Calculated properties

MoP [P-6m2] was studied in DFT-PBEsol, where its enthalpy of formation equals -0.77 eV atom⁻¹.
YLu₃Al₄ [#229] was studied in r2SCAN-L, where its enthalpy of formation equals -0.41 eV atom⁻¹.
CaF₂ [#136] was studied in DFT-r2SCAN, where its enthalpy of formation equals -4.17 eV atom⁻¹. Measurements on CaF2 (Fm-3m) find a formation enthalpy of -1219.6 kJ/mol.
Within MACE-MPA-0 (machine-learned potential), WIr4Al5 [P4/mmm] is found to have an enthalpy of formation of -0.74 eV atom⁻¹.
Cu₃TaSe₂Te₂ [#35] was studied in MS2 (remark: doubtful: it includes the strain energy of another functional's geometry), where its enthalpy of formation equals -0.34 eV atom⁻¹.
Within DFT-HSE06, Ga₂BSb₃ [#44] is found to have an enthalpy of formation of 0.03 eV atom⁻¹.
LiAg [#166] was studied in r2SCAN+D3(BJ)-ATM+SOC, where its enthalpy of formation equals -0.12 eV atom⁻¹.
Within N12, AuInSb2 [P4/mmm] is found to have an enthalpy of formation of 0.05 eV atom⁻¹.
Zn₂HgTe₃ [#24] was studied in mBEEF (remark: doubtful: it includes the strain energy of another functional's geometry), where its enthalpy of formation equals -0.26 eV atom⁻¹.
Within LAK, Ga₃AlN₃P [#156] is found to have an enthalpy of formation of -0.55 eV atom⁻¹.
K₆OTe₂ [#225] was studied in r2SCAN+D3(BJ)-ATM, where its enthalpy of formation equals -1.23 eV atom⁻¹.
Sc₅FeS₆ [#162] was studied in DFT-HSE06 (remark: not the ground state), where its enthalpy of formation equals -1.80 eV atom⁻¹.
ordered AgHgScTe₀.₅S₂.₅ [#1] was studied in DFT-PBEsol, where its enthalpy of formation equals -0.73 eV atom⁻¹.
Within SevenNet-0 (machine-learned potential), Zr₃Ti₂NbN₆ [#12] is found to have an enthalpy of formation of -1.58 eV atom⁻¹.
Within DFT-r2SCAN, In5PAs4 [I-4m2] is found to have an enthalpy of formation of -0.38 eV atom⁻¹.
W₇Ru [#12] was studied in DFT-r2SCAN, where its enthalpy of formation equals 0.09 eV atom⁻¹.